Simulation summary

LAK on r2SCAN geometries run on a-InGaZnO4, O atom (bonded to 1 In, 1 Ga and 2 Zn; 3.12 Å from the defect) at interstitial H (charge -1; as a hydroxyl; nearest metals Zn at 2.4 Å, Zn at 2.4 Å, Zn at 2.4 Å, Zn at 2.9 Å and Zn at 3.0 Å) (remark: such values missed their lab check; a learned potential made the glass; metals trap two of the electrons, and in HSE06 such forms are almost never as stable as charge +1; includes a lasting rearrangement of the glass) finished: NQCC C_Q for ¹⁷O = -3.51 MHz